Si substituting for Ni at the coincidence interface of NiAl(110) with N-terminated wurtzite AlN(000-1), substituting for Ni 2.8 Å from the interface plane, one solute atom per 0.93 nm², matched at 8:11 surface cells, rotated by 12.4°, AlN strained by 3.7% and -2.7%
functional: DFT (r2SCAN)
remark: not checked against measurements; an idealized interface, with no sites tried inside the AlN
segregation energy from a substitutional site in bulk NiAl (negative if bound): -2.55 eV

Σ3 (111)[1-10] symmetric tilt CSL boundary in CsCl-type NiAl with Al substituted by Sn, Al substitutional site, 1.8 Å off the boundary plane, 1 solute/0.57 nm²
functional: DFT (r2SCAN)
remark: not checked against measurements
segregation energy from a substitutional site in bulk NiAl (negative if bound): -0.35 eV

Sn substituting for Ni at the coincidence interface of NiAl(110) with O-terminated α-quartz SiO2(0001), substituting for Ni 1.6 Å from the interface plane, one solute atom per 1.74 nm², matched at 15:8 surface cells, rotated by 30°, SiO2 strained by 2.9% and 0.8%
functional: DFT (r2SCAN)
remark: not checked against measurements; an idealized interface, with no sites tried inside the SiO2; the partner has distorted
segregation energy from a substitutional site in bulk NiAl (negative if bound): -4.43 eV